Computed values

With LDA, we obtain for Cd2Si2PSbAs2 (C2) (+2% uniaxial strain along [010], other dimensions held) an energy relative to the unstrained cell of 2.988 meV/atom and a uniaxial stress, positive in tension of 2.037 GPa.